{"formula": "B2 adsorbed on Al/Co-terminated CoAl(110)", "xc": "rev-vdW-DF2", "remark": "the surface itself rearranges", "shortest B–Co bond length between adsorbate and surface [Å]": 1.88, "shortest B–Al bond length between adsorbate and surface [Å]": 2.08, "d_B–B of the adsorbed species [Å]": 1.72}
{"formula": "BH3 adsorbed on the clean Co(0001) surface", "case": "molecularly adsorbed at 1.19 per nm²", "xc": "r2SCAN+rVV10", "shortest bond from adsorbate B to surface Co [Å]": 2.06, "shortest bond from adsorbate H to surface Co [Å]": 1.80, "largest change in B-H bond length on adsorption [Å]": 0.074}